First-principles data

We ran RPBE on diffusion of the Sc vacancy along the Σ5 (310)[001] symmetric tilt grain boundary in L12 Al3Sc (remark: not checked against measurements) and found that its segregation energy relative to the same defect in bulk Al3Sc (negative = favourable) is -0.34 eV.
When diffusion of the interstitial O along the coincidence interface of Al3Sc(111) with Ta-terminated WC-type TaN(0001) (1:4 supercell match, relative rotation 0°, with the strain (-1.6% and -1.6%) applied to TaN) is calculated with r2SCAN meta-GGA (remark: this method missed its lab check; an idealized interface), the segregation energy relative to the same defect in bulk Al3Sc (negative = favourable) is -0.22 eV.